With LDA, we obtain for hexagonal TaNbC$_2$ (No. 187) a N(E) within ~0.4 eV of E$_F$ of 0.763 states/eV per atom. Calculations on trigonal V$_4$C$_2$AsP (No. 164) (2 + 2 superlattice) with WC yield a N(E) within ~0.4 eV of E$_F$ of 0.534 states/eV per atom.